Computed values

## BeGd2EuO5 (space group P2_1/c)
DFT-r2SCAN results
effective mass of electrons along the crystallographic b axis: 4.1 m₀
me*[100]: 4.6 m₀
electron effective mass along the c axis: 12 m₀

## TiCrCeO6 (space group P4_2nm)
r2SCAN+U results
conduction-band effective mass parallel to the ab plane: 3.9 m₀
electron effective mass along the c axis: 42 m₀